r2SCAN meta-GGA gives SrCaAu (I4mm) a (ρλ)_max (worst transport axis) of 17.0 ×10⁻¹⁶ Ω m².
r2SCAN+rVV10 predicts that SnUTe (P4/nmm, No. 129) has a ρ of 9.47 g/cm^3. Experimentally, it has a density of 9.7 g/cm³ (tetragonal, calculated from X-ray cell).
r2SCAN+rVV10 predicts that Li6PbI8 (Fm-3m) has a volume of 30 A^3/atom.
r2SCAN meta-GGA predicts that Y6PtP2S3 (C2/m) has an average net Bader charge per Y atom of 1.81 e, an average net Bader charge per Pt atom of -2.13 e, an average net Bader charge per P atom of -1.99 e and an average net Bader charge per S atom of -1.58 e.